Relaxed structures from a DFT study of these cases:
- a C vacancy with added 3 H near the interface of SiO2 on the polar faces of 4H-SiC
- a C vacancy near the interface of SiO2 on the polar faces of 4H-SiC

They can include metastable forms and reference structures, such as a clean host or a free molecule. Learned potentials proposed many of the starting structures, and made any amorphous part.

A periodic cell (C90H11O63Si120, charge +1), relaxed in r2SCAN:
284
Lattice="11.0972 0 0 -0.4268 11.089 0 -0.8096 0.6209 25.9901" pbc="T T T"
C 4.069 4.632 0.492
C 4.935 1.631 0.628
C 3.179 7.621 0.61
C 10.858 0.104 0.741
C 7.968 1.034 0.713
C 1.891 2.377 0.738
C 0.978 5.297 0.709
C 6.167 6.859 0.681
C 8.286 9.019 0.684
C 2.324 10.554 0.736
C 10.019 3.046 0.764
C 7.04 3.885 0.755
C 9.191 6.062 0.797
C 0.191 8.283 0.785
C 5.311 9.81 0.764
Si 2.761 5.851 1.147
Si 3.631 2.895 1.21
Si 7.042 10.314 1.243
Si 6.603 2.17 1.319
Si 5.746 5.127 1.271
Si 7.861 7.315 1.333
Si 4.886 8.079 1.31
Si 1.903 8.813 1.32
Si 4.039 11.037 1.335
Si 1.465 0.655 1.353
Si 0.61 3.574 1.358
Si 8.745 4.314 1.364
Si -0.218 6.58 1.416
Si 9.991 9.493 1.356
Si 9.642 1.357 1.468
C 3.624 2.895 3.141
C 2.757 5.843 3.107
C 1.475 0.662 3.237
C 6.605 2.146 3.21
C 0.622 3.605 3.24
C 8.743 4.355 3.24
C 5.737 5.109 3.176
C 7.883 7.313 3.221
C 4.887 8.065 3.199
C 1.911 8.8 3.214
C 10.009 9.515 3.243
C 7.045 10.303 3.169
C 4.042 11.029 3.218
C 9.613 1.38 3.306
C -0.214 6.568 3.275
Si 6.182 0.421 3.825
Si 3.191 1.172 3.823
Si 5.318 3.384 3.809
Si 2.342 4.127 3.789
Si 7.445 5.589 3.835
Si 4.456 6.335 3.803
Si 1.504 7.069 3.833
Si 6.6 8.565 3.816
Si 3.614 9.297 3.836
Si 0.22 1.891 3.895
Si 8.315 2.63 3.853
Si 10.451 4.841 3.871
Si 9.589 7.8 3.871
Si 0.627 10.022 3.859
Si 8.735 10.745 3.875
C 6.184 0.409 5.721
C 3.192 1.167 5.73
C 8.325 2.632 5.731
C 5.321 3.376 5.714
C 2.338 4.133 5.7
C 7.447 5.59 5.736
C 4.461 6.336 5.72
C 1.5 7.073 5.741
C 6.598 8.559 5.725
C 3.615 9.29 5.736
C 0.214 1.894 5.778
C 10.447 4.849 5.758
C 9.591 7.804 5.761
C 0.631 10.027 5.764
C 8.734 10.751 5.764
Si 6.62 2.137 6.306
Si 3.603 2.903 6.322
Si 5.735 5.101 6.347
Si 4.047 11.01 6.334
Si 1.494 0.666 6.384
Si 9.595 1.392 6.363
Si 0.643 3.629 6.361
Si 8.734 4.357 6.356
Si 2.768 5.841 6.367
Si -0.211 6.577 6.36
Si 7.871 7.321 6.351
Si 4.894 8.059 6.355
Si 1.916 8.796 6.376
Si 10.019 9.528 6.384
Si 7.026 10.272 6.374
C 9.596 1.389 8.245
C 6.632 2.126 8.176
C 3.592 2.902 8.211
C 0.646 3.631 8.249
C 8.732 4.352 8.248
C -0.209 6.583 8.246
C 7.865 7.324 8.236
C 4.05 11.008 8.239
C 1.495 0.671 8.29
C 5.728 5.096 8.25
C 2.764 5.838 8.281
C 4.895 8.059 8.264
C 1.921 8.803 8.282
C 10.02 9.533 8.278
C 7.026 10.274 8.281
Si 4.907 1.678 8.688
Si 10.043 3.106 8.842
Si 6.995 3.835 8.825
Si 9.165 6.108 8.825
Si 7.896 0.912 8.888
Si 1.91 2.409 8.909
Si 4.029 4.59 8.908
Si 1.053 5.348 8.905
Si 6.168 6.819 8.887
Si 3.196 7.562 8.912
Si 0.209 8.303 8.896
Si 8.307 9.036 8.898
Si 5.319 9.782 8.906
Si 2.359 10.535 8.903
Si -0.648 11.261 8.9
H 4.966 1.856 10.127
C 10.028 3.092 10.711
C 6.942 3.771 10.702
C 9.154 6.1 10.681
C 7.952 0.886 10.817
C 1.835 2.433 10.832
C 4.022 4.559 10.845
C 1.041 5.348 10.825
C 6.164 6.793 10.794
C 3.2 7.558 10.829
C 0.208 8.302 10.794
C 8.308 9.022 10.801
C 5.328 9.768 10.829
C 2.387 10.565 10.812
C -0.635 11.259 10.801
Si 8.716 4.336 11.117
Si 1.483 0.685 11.425
Si 5.753 5.052 11.416
Si -0.262 6.566 11.406
Si 7.881 7.28 11.4
Si 1.912 8.799 11.435
Si 10.024 9.536 11.406
H 5.619 1.056 11.489
Si 9.639 1.411 11.46
H 4.084 1.665 11.546
Si 0.554 3.643 11.467
Si 2.745 5.841 11.477
Si 4.907 8.027 11.481
Si 7.051 10.253 11.452
Si 6.805 2.109 11.576
Si 4.049 10.875 11.617
Si 3.394 2.983 11.668
C 8.721 4.332 12.845
C 1.484 0.686 13.284
C 5.804 5.073 13.295
C -0.292 6.542 13.309
C 7.896 7.267 13.298
C 1.88 8.807 13.309
C 10.018 9.56 13.277
C 7.024 10.276 13.342
C 9.591 1.451 13.448
C 0.545 3.637 13.428
C 2.766 5.865 13.386
C 4.915 8.05 13.426
C 6.635 2.175 13.466
C 4.022 10.968 13.484
C 3.53 2.966 13.594
Si 7.628 5.44 13.823
Si 8.378 2.891 13.945
Si 10.185 4.808 13.869
Si 1.409 7.086 13.919
Si 9.59 7.819 13.869
Si 0.614 10.052 13.909
Si 6.185 0.41 14.028
Si 3.149 1.153 14.027
Si 0.227 1.881 14.018
Si 5.338 3.426 14.022
Si 4.541 6.295 13.953
Si 6.661 8.519 13.986
Si 8.735 10.774 13.954
Si 2.197 4.231 14.126
Si 3.548 9.194 14.088
C 8.73 4.431 15.176
H 1.252 7.172 15.366
O 9.53 7.95 15.499
O 6.065 0.404 15.633
O 2.952 1.003 15.648
O 5.529 3.636 15.644
O 4.772 6.16 15.579
O 6.982 8.564 15.615
O 0.654 10.218 15.554
O 8.731 10.518 15.583
O 0.436 1.671 15.674
O 1.885 4.54 15.716
O 3.309 8.921 15.689
Si 8.479 9.008 16.162
Si 1.513 0.542 16.266
H 8.72 4.479 16.262
Si 5.16 4.921 16.567
H 10.412 1.813 17.132
Si 6.224 0.742 17.197
Si 2.354 5.147 17.157
O 2.417 6.761 17.151
Si 3.071 8.247 17.167
O 7.449 1.783 17.327
O 3.834 4.554 17.41
O 6.236 5.306 17.698
O 8.738 8.959 17.727
O 4.882 1.454 17.772
O 4.544 8.174 17.808
O 6.082 10.402 17.916
O 1.198 11.512 17.861
O 10.014 1.548 17.972
O 2.094 9.129 18.101
Si 8.6 2.164 18.403
O 1.473 4.584 18.385
O 8.705 3.787 18.521
O 8.937 6.486 18.716
Si 5.567 9.062 18.679
Si 8.379 7.989 18.971
Si 1.462 10.337 18.981
O 6.767 8.063 19.087
Si 4.546 2.212 19.174
O 2.982 2.595 19.295
Si 5.87 5.044 19.301
O 5.475 3.486 19.431
Si 8.696 5.081 19.502
Si 1.873 3.689 19.695
O 0.042 10.016 19.659
O 8.148 1.456 19.785
H 4.816 5.93 19.784
O 4.811 9.543 20.005
O 0.522 2.977 20.235
O 7.225 5.23 20.165
O 2.48 10.686 20.21
O 4.962 1.157 20.316
O 9.035 8.593 20.302
O 9.807 4.87 20.647
Si 4.038 10.765 20.703
Si 10.079 9.701 20.838
O 2.436 4.637 20.91
Si 8.657 1.174 21.29
Si -0.526 3.605 21.318
O 9.248 10.999 21.324
O 9.497 2.49 21.741
O 1.053 6.705 21.749
O -0.228 9.039 22.086
O 7.34 0.928 22.214
Si 1.645 5.256 22.19
O 4.51 10.661 22.248
O 0.398 4.232 22.516
Si 0.196 7.644 22.754
Si 5.62 11.52 23.077
O 9.965 6.801 23.19
O 2.525 5.531 23.519
O 5.227 1.575 23.835
O 1.142 7.917 24.046
O 8.835 4.461 24.084
O 4.097 3.701 24.204
O 2.621 1.581 24.348
O 9.78 2.031 24.304
O 5.089 5.983 24.298
O 3.943 8.176 24.252
O 6.686 8.242 24.258
O 2.398 10.112 24.316
O 8.714 10.372 24.313
O 6.164 10.65 24.313
O 0.005 11.227 24.312
Si 9.594 5.878 24.455
Si 3.684 5.179 24.597
Si 4.07 2.207 24.735
Si 2.45 8.557 24.749
Si 5.33 7.509 24.8
Si 7.325 9.663 24.82
Si 1.504 11.313 24.881
Si 9.64 11.621 24.866
Si 8.806 3.12 25.024
O 7.457 2.134 25.306
O -0.09 5.661 25.27
O 8.556 6.768 25.34
H 0.999 3.01 25.632
H 6.262 4.498 25.65
H -0.64 8.855 25.68
H 4.467 10.438 25.661

A periodic cell (C90H11O63Si120, net moment 1 μB), relaxed in r2SCAN:
284
Lattice="11.0972 0 0 -0.4268 11.089 0 -0.8096 0.6209 25.9901" pbc="T T T"
C 4.065 4.634 0.492
C 4.933 1.633 0.63
C 3.175 7.623 0.611
C 10.854 0.106 0.744
C 7.965 1.037 0.716
C 1.888 2.379 0.739
C 0.975 5.299 0.711
C 6.163 6.861 0.682
C 8.281 9.022 0.685
C 2.32 10.556 0.738
C 10.016 3.048 0.766
C 7.036 3.887 0.757
C 9.187 6.064 0.797
C 0.186 8.285 0.785
C 5.307 9.812 0.765
Si 3.627 2.896 1.215
Si 2.757 5.852 1.153
Si 6.6 2.172 1.325
Si 5.743 5.128 1.276
Si 7.858 7.318 1.337
Si 4.882 8.082 1.315
Si 1.898 8.815 1.324
Si 7.038 10.316 1.251
Si 4.036 11.039 1.341
Si 1.462 0.657 1.358
Si 0.607 3.576 1.363
Si 8.741 4.316 1.37
Si -0.222 6.582 1.419
Si 9.987 9.495 1.361
Si 9.638 1.36 1.474
C 3.621 2.897 3.142
C 2.754 5.844 3.107
C 1.471 0.664 3.239
C 6.601 2.148 3.212
C 0.619 3.606 3.241
C 8.74 4.356 3.241
C 5.733 5.11 3.176
C 7.879 7.316 3.221
C 4.884 8.067 3.2
C 1.907 8.802 3.214
C 10.004 9.517 3.244
C 7.04 10.306 3.172
C 4.039 11.031 3.219
C 9.609 1.383 3.308
C -0.218 6.57 3.274
Si 6.177 0.423 3.835
Si 3.187 1.174 3.831
Si 5.315 3.386 3.816
Si 2.339 4.128 3.795
Si 7.442 5.591 3.84
Si 4.452 6.337 3.808
Si 1.5 7.07 3.837
Si 6.596 8.568 3.823
Si 3.61 9.299 3.843
Si 0.216 1.892 3.902
Si 8.31 2.631 3.862
Si 10.448 4.842 3.876
Si 9.585 7.801 3.876
Si 0.623 10.024 3.865
Si 8.731 10.748 3.883
C 6.178 0.412 5.726
C 3.188 1.169 5.732
C 8.318 2.633 5.736
C 5.318 3.379 5.715
C 2.336 4.134 5.7
C 7.445 5.592 5.735
C 4.458 6.338 5.717
C 1.496 7.073 5.737
C 6.595 8.562 5.726
C 3.611 9.292 5.736
C 0.209 1.895 5.779
C 10.445 4.85 5.757
C 9.588 7.806 5.761
C 0.627 10.028 5.764
C 8.729 10.753 5.767
Si 6.612 2.14 6.324
Si 3.601 2.904 6.333
Si 4.041 11.012 6.349
Si 1.49 0.668 6.393
Si 9.589 1.394 6.374
Si 0.641 3.629 6.368
Si 8.732 4.359 6.362
Si 5.733 5.104 6.352
Si 2.765 5.843 6.371
Si -0.213 6.577 6.365
Si 7.868 7.324 6.358
Si 4.889 8.061 6.362
Si 1.912 8.796 6.381
Si 10.015 9.53 6.392
Si 7.02 10.276 6.386
C 9.588 1.392 8.249
C 6.621 2.131 8.189
C 3.593 2.905 8.213
C 0.646 3.631 8.25
C 8.733 4.355 8.243
C 5.729 5.101 8.244
C -0.211 6.582 8.244
C 7.864 7.329 8.237
C 4.04 11.005 8.243
C 1.49 0.672 8.289
C 2.762 5.839 8.275
C 4.891 8.059 8.262
C 1.914 8.798 8.275
C 10.016 9.536 8.278
C 7.019 10.28 8.284
Si 4.896 1.672 8.719
Si 10.042 3.108 8.849
Si 6.997 3.845 8.836
Si 9.164 6.11 8.83
Si 7.885 0.92 8.91
Si 1.915 2.409 8.919
Si 4.032 4.596 8.913
Si 1.054 5.348 8.909
Si 6.166 6.822 8.892
Si 3.192 7.562 8.916
Si 0.203 8.302 8.901
Si 8.301 9.043 8.905
Si 5.313 9.781 8.92
Si 2.345 10.525 8.914
Si -0.653 11.267 8.908
H 4.945 1.881 10.164
C 10.042 3.099 10.713
C 6.977 3.816 10.698
C 9.16 6.11 10.682
C 7.926 0.914 10.826
C 1.874 2.432 10.833
C 4.03 4.588 10.835
C 1.047 5.347 10.823
C 6.167 6.802 10.793
C 3.194 7.559 10.827
C 0.195 8.293 10.794
C 8.301 9.037 10.802
C 5.318 9.754 10.828
C 2.34 10.517 10.807
C -0.644 11.27 10.802
Si 8.726 4.346 11.122
Si 1.488 0.681 11.417
Si 5.766 5.062 11.409
Si -0.26 6.564 11.405
Si 7.881 7.291 11.397
Si 1.898 8.793 11.429
Si 10.02 9.542 11.404
Si 7.03 10.275 11.446
H 5.585 1.074 11.482
Si 9.617 1.421 11.458
H 4.042 1.525 11.539
Si 0.583 3.634 11.464
Si 2.755 5.839 11.47
Si 4.906 8.036 11.474
Si 6.718 2.154 11.576
Si 3.497 2.958 11.645
Si 4.021 10.909 11.584
C 8.735 4.335 12.85
C 1.491 0.684 13.28
C 5.814 5.074 13.295
C -0.285 6.542 13.308
C 7.901 7.272 13.296
C 1.88 8.8 13.308
C 10.02 9.562 13.275
C 7.023 10.28 13.339
C 9.597 1.454 13.444
C 0.559 3.635 13.424
C 2.775 5.862 13.381
C 4.918 8.047 13.422
C 6.659 2.183 13.495
C 4.02 10.953 13.487
C 3.552 2.958 13.587
Si 7.64 5.442 13.823
Si 8.383 2.89 13.948
Si 10.198 4.807 13.868
Si 4.548 6.295 13.945
Si 1.417 7.081 13.914
Si 9.596 7.82 13.862
Si 0.621 10.05 13.901
Si 8.734 10.78 13.944
Si 6.179 0.416 14.016
Si 3.165 1.147 14.015
Si 0.233 1.879 14.007
Si 5.353 3.419 14.021
Si 6.661 8.525 13.976
Si 2.219 4.218 14.108
Si 3.553 9.199 14.077
C 8.751 4.439 15.18
H 1.259 7.158 15.362
O 9.535 7.952 15.495
O 6.063 0.39 15.632
O 2.953 1.013 15.643
O 4.766 6.167 15.58
O 6.983 8.565 15.611
O 0.66 10.216 15.55
O 8.732 10.522 15.578
O 0.431 1.667 15.67
O 5.533 3.645 15.651
O 1.909 4.531 15.709
O 3.309 8.91 15.686
Si 8.48 9.011 16.148
Si 1.518 0.544 16.251
H 8.745 4.498 16.265
Si 5.162 4.929 16.562
H 10.399 1.783 17.105
Si 2.361 5.143 17.145
Si 6.22 0.74 17.184
O 2.414 6.757 17.162
Si 3.07 8.242 17.156
O 7.443 1.783 17.329
O 3.844 4.563 17.424
O 6.237 5.316 17.701
O 8.736 8.96 17.719
O 4.881 1.456 17.77
O 4.539 8.174 17.814
O 6.078 10.409 17.926
O 1.2 11.512 17.852
O 10.014 1.553 17.963
O 2.095 9.125 18.101
Si 8.599 2.164 18.393
O 1.475 4.577 18.375
O 8.702 3.786 18.526
O 8.936 6.488 18.716
Si 5.565 9.063 18.675
Si 8.377 7.993 18.96
Si 1.466 10.34 18.967
O 6.767 8.066 19.087
Si 4.55 2.215 19.168
O 2.985 2.593 19.302
Si 5.867 5.048 19.296
O 5.476 3.489 19.435
Si 8.691 5.083 19.5
Si 1.873 3.69 19.685
O 0.048 10.022 19.659
O 8.154 1.458 19.782
H 4.815 5.931 19.79
O 4.815 9.541 20.011
O 0.522 2.98 20.232
O 7.221 5.233 20.166
O 2.483 10.69 20.201
O 4.967 1.16 20.312
O 9.037 8.596 20.293
O 9.802 4.872 20.648
Si 4.04 10.767 20.696
Si 10.081 9.702 20.83
O 2.432 4.64 20.905
Si 8.659 1.174 21.285
Si -0.527 3.607 21.312
O 9.248 10.999 21.323
O 9.5 2.489 21.741
O 1.05 6.705 21.749
O -0.232 9.038 22.082
O 7.34 0.931 22.212
Si 1.643 5.256 22.186
O 4.506 10.669 22.245
O 0.396 4.233 22.513
Si 0.192 7.644 22.753
Si 5.618 11.525 23.073
O 9.962 6.802 23.191
O 2.523 5.53 23.516
O 5.226 1.58 23.834
O 1.14 7.919 24.044
O 8.833 4.461 24.085
O 4.093 3.703 24.205
O 2.621 1.58 24.348
O 9.777 2.033 24.306
O 5.084 5.987 24.298
O 3.939 8.178 24.254
O 6.68 8.246 24.259
O 2.392 10.114 24.317
O 8.71 10.376 24.316
O 6.161 10.653 24.308
O 0.002 11.232 24.315
Si 9.591 5.879 24.457
Si 3.679 5.18 24.599
Si 4.07 2.209 24.738
Si 5.325 7.511 24.804
Si 2.445 8.559 24.753
Si 7.32 9.668 24.823
Si 1.501 11.315 24.886
Si 9.636 11.623 24.87
Si 8.803 3.121 25.029
O 7.454 2.136 25.307
O -0.093 5.665 25.27
O 8.55 6.767 25.339
H 0.996 3.011 25.634
H 6.259 4.498 25.652
H -0.645 8.859 25.68
H 4.465 10.441 25.662

A periodic cell (C90H11O63Si120, net moment 1 μB), relaxed in r2SCAN:
284
Lattice="11.0972 0 0 -0.4268 11.089 0 -0.8096 0.6209 25.9901" pbc="T T T"
C 4.064 4.634 0.491
C 4.932 1.633 0.629
C 3.174 7.623 0.609
C 10.853 0.106 0.744
C 7.964 1.036 0.716
C 1.887 2.38 0.738
C 0.974 5.299 0.71
C 6.163 6.86 0.68
C 8.28 9.022 0.685
C 2.319 10.557 0.737
C 10.015 3.048 0.766
C 7.036 3.887 0.757
C 9.186 6.063 0.798
C 0.185 8.285 0.783
C 5.306 9.812 0.763
Si 3.627 2.897 1.215
Si 2.756 5.852 1.151
Si 7.037 10.316 1.25
Si 6.599 2.172 1.325
Si 5.743 5.128 1.275
Si 7.857 7.317 1.336
Si 4.882 8.081 1.313
Si 1.897 8.815 1.321
Si 4.036 11.039 1.339
Si 1.461 0.658 1.357
Si 0.606 3.576 1.363
Si 8.74 4.315 1.372
Si -0.223 6.582 1.419
Si 9.986 9.495 1.361
Si 9.636 1.36 1.475
C 3.621 2.898 3.141
C 2.753 5.844 3.105
C 1.47 0.665 3.238
C 6.6 2.148 3.212
C 0.618 3.606 3.241
C 8.739 4.355 3.244
C 5.733 5.11 3.175
C 7.879 7.316 3.22
C 4.884 8.066 3.196
C 1.905 8.802 3.209
C 10.004 9.518 3.244
C 7.04 10.306 3.171
C 4.038 11.031 3.218
C 9.607 1.383 3.311
C -0.219 6.569 3.273
Si 6.177 0.424 3.834
Si 3.186 1.175 3.829
Si 5.315 3.385 3.816
Si 2.338 4.128 3.794
Si 7.441 5.591 3.841
Si 4.452 6.336 3.806
Si 1.498 7.071 3.835
Si 6.595 8.567 3.821
Si 3.608 9.296 3.837
Si 0.215 1.893 3.903
Si 8.307 2.63 3.866
Si 10.448 4.842 3.877
Si 9.585 7.802 3.876
Si 0.623 10.024 3.864
Si 8.73 10.748 3.883
C 6.177 0.412 5.725
C 3.188 1.17 5.73
C 8.312 2.632 5.744
C 5.319 3.379 5.715
C 2.336 4.134 5.699
C 7.445 5.593 5.736
C 4.458 6.337 5.714
C 1.494 7.074 5.733
C 6.594 8.562 5.725
C 3.609 9.286 5.725
C 0.208 1.896 5.781
C 10.445 4.849 5.758
C 9.588 7.807 5.761
C 0.627 10.03 5.762
C 8.729 10.753 5.767
Si 6.604 2.138 6.334
Si 3.603 2.907 6.332
Si 4.039 11.003 6.335
Si 1.49 0.669 6.392
Si 9.587 1.394 6.377
Si 0.643 3.629 6.37
Si 8.732 4.359 6.364
Si 5.733 5.105 6.352
Si 2.763 5.845 6.368
Si -0.214 6.578 6.364
Si 7.869 7.325 6.357
Si 4.888 8.059 6.358
Si 1.911 8.796 6.377
Si 10.016 9.532 6.392
Si 7.02 10.276 6.385
C 6.604 2.128 8.212
C 3.599 2.912 8.211
C 8.734 4.355 8.245
C 5.73 5.105 8.243
C -0.21 6.584 8.243
C 7.867 7.332 8.236
C 4.038 10.988 8.214
C 1.493 0.675 8.289
C 9.586 1.393 8.253
C 0.651 3.63 8.254
C 2.76 5.844 8.269
C 4.891 8.057 8.257
C 1.913 8.8 8.272
C 10.019 9.539 8.278
C 7.019 10.28 8.283
Si 4.872 1.647 8.716
Si 6.996 3.85 8.839
Si 9.166 6.113 8.829
Si 7.881 0.919 8.914
Si 1.928 2.41 8.918
Si 10.046 3.108 8.851
Si 4.031 4.61 8.913
Si 1.056 5.351 8.909
Si 6.169 6.825 8.89
Si 3.191 7.567 8.913
Si 0.205 8.305 8.901
Si 8.304 9.047 8.904
Si 5.312 9.778 8.914
Si 2.35 10.527 8.908
Si -0.65 11.27 8.909
H 4.685 1.608 10.161
C 10.062 3.098 10.716
C 6.992 3.834 10.696
C 9.168 6.119 10.681
C 7.911 0.918 10.83
C 1.935 2.424 10.838
C 4.017 4.653 10.827
C 1.051 5.353 10.822
C 6.176 6.811 10.79
C 3.192 7.581 10.824
C 0.203 8.302 10.794
C 8.308 9.045 10.801
C 5.324 9.739 10.823
C 2.358 10.537 10.807
C -0.636 11.279 10.804
Si 8.741 4.354 11.118
Si 1.507 0.687 11.423
Si 5.768 5.082 11.401
Si -0.255 6.57 11.405
Si 7.887 7.298 11.396
Si 1.905 8.809 11.43
Si 10.026 9.549 11.404
Si 7.028 10.274 11.445
H 5.482 0.984 11.484
Si 9.615 1.425 11.461
H 4.979 2.505 11.537
Si 0.611 3.634 11.468
Si 2.753 5.871 11.466
Si 4.909 8.035 11.47
Si 6.698 2.173 11.562
Si 3.543 3.02 11.645
Si 4.04 10.887 11.598
C 8.738 4.335 12.846
C 1.49 0.685 13.283
C 5.813 5.074 13.29
C -0.284 6.542 13.309
C 7.902 7.272 13.295
C 1.879 8.802 13.309
C 10.02 9.564 13.276
C 7.022 10.279 13.338
C 9.596 1.454 13.444
C 0.563 3.635 13.424
C 2.774 5.867 13.381
C 4.918 8.047 13.421
C 6.652 2.178 13.483
C 4.015 10.944 13.5
C 3.552 2.959 13.586
Si 7.639 5.441 13.817
Si 8.38 2.887 13.938
Si 10.199 4.806 13.866
Si 4.547 6.295 13.944
Si 1.416 7.084 13.917
Si 9.596 7.821 13.862
Si 0.62 10.052 13.903
Si 8.733 10.78 13.943
Si 6.178 0.414 14.016
Si 3.165 1.149 14.01
Si 0.233 1.879 14.008
Si 5.355 3.419 14.024
Si 6.66 8.524 13.975
Si 2.22 4.22 14.107
Si 3.551 9.196 14.084
C 8.745 4.433 15.175
H 1.256 7.162 15.364
O 9.535 7.953 15.495
O 6.068 0.394 15.631
O 2.954 1.02 15.641
O 4.766 6.164 15.579
O 6.983 8.564 15.611
O 0.662 10.218 15.552
O 8.73 10.522 15.578
O 0.43 1.668 15.671
O 5.54 3.645 15.651
O 1.908 4.532 15.708
O 3.305 8.899 15.691
Si 8.479 9.011 16.148
Si 1.521 0.548 16.251
H 8.735 4.489 16.26
Si 5.163 4.928 16.563
H 10.4 1.781 17.107
Si 2.36 5.138 17.146
Si 6.22 0.739 17.185
O 2.411 6.752 17.169
Si 3.066 8.236 17.162
O 7.444 1.781 17.332
O 3.844 4.559 17.422
O 6.236 5.316 17.702
O 8.735 8.96 17.718
O 4.881 1.456 17.77
O 4.536 8.169 17.82
O 6.074 10.405 17.924
O 1.204 11.513 17.852
O 10.015 1.554 17.965
O 2.091 9.121 18.104
Si 8.6 2.163 18.395
O 1.475 4.569 18.374
O 8.702 3.786 18.526
O 8.937 6.488 18.717
Si 5.564 9.06 18.677
Si 8.378 7.993 18.96
Si 1.467 10.34 18.968
O 6.768 8.065 19.087
Si 4.552 2.213 19.169
O 2.987 2.59 19.306
Si 5.868 5.047 19.297
O 5.478 3.488 19.435
Si 8.692 5.082 19.5
Si 1.873 3.686 19.687
O 0.048 10.027 19.661
O 8.155 1.458 19.784
H 4.815 5.929 19.792
O 4.817 9.539 20.014
O 0.523 2.976 20.235
O 7.223 5.233 20.167
O 2.485 10.69 20.201
O 4.971 1.157 20.311
O 9.038 8.597 20.292
O 9.803 4.87 20.647
Si 4.041 10.766 20.697
Si 10.081 9.703 20.83
O 2.431 4.639 20.905
Si 8.659 1.175 21.287
Si -0.527 3.605 21.314
O 9.247 10.999 21.326
O 9.499 2.489 21.743
O 1.048 6.705 21.748
O -0.232 9.038 22.082
O 7.34 0.932 22.213
Si 1.642 5.256 22.186
O 4.505 10.669 22.246
O 0.396 4.233 22.514
Si 0.191 7.644 22.753
Si 5.618 11.525 23.074
O 9.96 6.802 23.191
O 2.523 5.531 23.515
O 5.226 1.581 23.834
O 1.139 7.918 24.043
O 8.832 4.461 24.084
O 4.092 3.703 24.204
O 2.621 1.58 24.347
O 9.776 2.034 24.307
O 5.084 5.987 24.296
O 3.939 8.178 24.252
O 6.68 8.246 24.258
O 2.391 10.113 24.316
O 8.709 10.376 24.315
O 6.161 10.654 24.309
O 0.001 11.232 24.314
Si 9.589 5.878 24.457
Si 3.679 5.181 24.598
Si 4.069 2.209 24.738
Si 5.326 7.511 24.802
Si 2.445 8.559 24.751
Si 7.32 9.667 24.823
Si 1.501 11.315 24.884
Si 9.636 11.624 24.871
Si 8.803 3.121 25.029
O 7.454 2.136 25.307
O -0.094 5.665 25.27
O 8.547 6.764 25.339
H 0.995 3.012 25.633
H 6.26 4.498 25.652
H -0.649 8.858 25.678
H 4.465 10.442 25.661
